First-principles data

Fe₄Pt₅ in I4/mmm was studied in DFT (PBEsol), where its lowest optical phonon frequency at Γ (imaginary shown as negative) equals 73.84 cm^-1.
MnAlSn in Pnma ((001) in-plane biaxial strain of -1.6%) was studied in r2SCAN meta-GGA, where its lowest optical phonon frequency at Γ (imaginary shown as negative) equals 101.4 cm^-1.
Within r2SCAN meta-GGA, In₅AlN₆ in Pmm2 is found to have a lowest optical phonon frequency at Γ (imaginary shown as negative) of 68.12 cm^-1, an orientation-averaged phonon thermal conductivity at 300 K of 51.24 W/(m K) and a κl,avg (300 K, no isotope scattering) of 51.56 W/(m K).
Within r²SCAN+D3(BJ), Li2HfCl6 in R-3 (-3% uniaxial strain along [11-20], other dimensions held) is found to have a lowest optical phonon frequency at Γ (imaginary shown as negative) of 92.71 cm^-1.
B₃N₂Sb in P3m1 was studied in MACE-MPA-0 (machine-learned potential), where its lowest optical phonon frequency at Γ (imaginary shown as negative) equals 89.94 cm^-1.
In₂C₃N₆ in C2/m (uniaxial [100] strain of +1.5%) was studied in DFT (PBEsol), where its lowest optical phonon frequency at Γ (imaginary shown as negative) equals 53.81 cm^-1.
Y3GaSe2 in Immm (+2% biaxial strain in the (001) plane) was studied in DFT (PBEsol), where its lowest optical phonon frequency at Γ (imaginary shown as negative) equals 85.89 cm^-1.
V₂Sn in I4/mmm ((100) in-plane biaxial strain of -1%) was studied in HSE06 hybrid DFT, where its lowest optical phonon frequency at Γ (imaginary shown as negative) equals 183.5 cm^-1.
Within DFT (PBEsol), MgPbSn4Se6 in P2/m (+2.4% shear strain between [001] and [010]) is found to have a lowest optical phonon frequency at Γ (imaginary shown as negative) of 20.59 cm^-1.
TiRh₂ in Cmmm ((001) in-plane biaxial strain of +0.5%) was studied in r2SCAN meta-GGA, where its lowest optical phonon frequency at Γ (imaginary shown as negative) equals 98.51 cm^-1.
CuInSn in P6₃mc was studied in DFT (PBEsol), where its lowest optical phonon frequency at Γ (imaginary shown as negative) equals 50.97 cm^-1, its basal-plane resistivity due to electron-phonon scattering at 300 K equals 11.60 micro-ohm cm, its 300 K lattice-scattering resistivity along c equals 13.08 micro-ohm cm, its λep equals 0.604 and its mean free path of electrons at 300 K equals 8.101 nm.
Within Stillinger-Weber (force field), Cd₃ZnTe₃S in Pmm2 (uniaxial [001] strain of -2%) is found to have a lowest optical phonon frequency at Γ (imaginary shown as negative) of 57.75 cm^-1.
Within PET-MAD-S 1.6 (machine-learned potential), Ge₅S₂Se₃ in I4/mmm is found to have a lowest optical phonon frequency at Γ (imaginary shown as negative) of -142.7 cm^-1.
Within HSE06+D3(BJ), Y2N in R-3m is found to have a lowest optical phonon frequency at Γ (imaginary shown as negative) of 39.84 cm^-1.
Within r2SCAN meta-GGA, BaCaLi2Zn2 in P-3m1 is found to have a lowest optical phonon frequency at Γ (imaginary shown as negative) of 50.15 cm^-1.
Within r2SCAN meta-GGA, Ag₂Ga₂SSe₃ in C2 ((001) in-plane biaxial strain of +0.8%) is found to have a lowest optical phonon frequency at Γ (imaginary shown as negative) of 27.23 cm^-1.
NaSnP in P6₃mc was studied in rev-vdW-DF2, where its lowest optical phonon frequency at Γ (imaginary shown as negative) equals 38.76 cm^-1, its orientation-averaged phonon thermal conductivity at 300 K equals 3.043 W/(m K), its κ_lat ⊥ c at 300 K equals 3.854 W/(m K), its lattice thermal conductivity κL along c at 300 K equals 1.420 W/(m K) and its κl,avg (300 K, no isotope scattering) equals 3.134 W/(m K).
Within HSE06 hybrid DFT, CuO in P4₂/mmc is found to have a lowest optical phonon frequency at Γ (imaginary shown as negative) of 176.8 cm^-1.
Cu₂ZrP₂ in P3̄m1 (uniaxial [0001] strain of +4.5%) was studied in DFT-LDA, where its lowest optical phonon frequency at Γ (imaginary shown as negative) equals 112.8 cm^-1.
Within SevenNet-l3i5 (machine-learned potential), Cs2SrPbBi2 in P-4m2 (remark: doubtful: it relaxed to a cell whose proportions differ from the given one's by over 8%) is found to have a lowest optical phonon frequency at Γ (imaginary shown as negative) of 22.20 cm^-1.
HfGaAl₂ in P4/mmm was studied in DFT-LDA, where its lowest optical phonon frequency at Γ (imaginary shown as negative) equals 125.2 cm^-1.
Within DFT (PBEsol), LT-TiPtGe is found to have a lowest optical phonon frequency at Γ (imaginary shown as negative) of 198.2 cm^-1, an orientation-averaged phonon thermal conductivity at 300 K of 27.43 W/(m K) and a κl,avg (300 K, no isotope scattering) of 28.26 W/(m K).
Within r2SCAN meta-GGA, BaHgSbH in P4/nmm (keeping the BaHgAsH lattice) is found to have a lowest optical phonon frequency at Γ (imaginary shown as negative) of 33.01 cm^-1.
Ni₃Co₂Cu in P3̄m1 (keeping the Ti₃Co₂Cu lattice) was studied in r2SCAN meta-GGA, where its lowest optical phonon frequency at Γ (imaginary shown as negative) equals 82.10 cm^-1.
Within DFT-LDA, AgGa2PTe2 in I-4m2 is found to have a lowest optical phonon frequency at Γ (imaginary shown as negative) of 28.19 cm^-1.
Ag₂ZnGeS₃Te in Cm was studied in DFT (PBEsol), where its lowest optical phonon frequency at Γ (imaginary shown as negative) equals 43.14 cm^-1.
Within PET-OMat-S (machine-learned potential), NaPSe₃ in C2/m is found to have a lowest optical phonon frequency at Γ (imaginary shown as negative) of 29.90 cm^-1.
Within HSE06 hybrid DFT, AuLiIn₂O₄ in P6̄m2 (4 GPa) is found to have a lowest optical phonon frequency at Γ (imaginary shown as negative) of -138.3 cm^-1.
RbCaSbI₆ in P312 ((0001) in-plane biaxial strain of -0.75%) was studied in DFT (PBEsol), where its lowest optical phonon frequency at Γ (imaginary shown as negative) equals 11.89 cm^-1.
ZrO2 in R-3m was studied in r²SCAN+D3(BJ), where its lowest optical phonon frequency at Γ (imaginary shown as negative) equals 28.33 cm^-1.
Y₂AsN in P4/mmm (10 GPa) was studied in WC, where its lowest optical phonon frequency at Γ (imaginary shown as negative) equals -136.5 cm^-1.
BaCaCdO₃ in Cmcm was studied in r2SCAN meta-GGA, where its lowest optical phonon frequency at Γ (imaginary shown as negative) equals -62.94 cm^-1, its mean high-frequency relative permittivity equals 4.018 and its zero-frequency electronic refractive index (directional average) equals 2.005.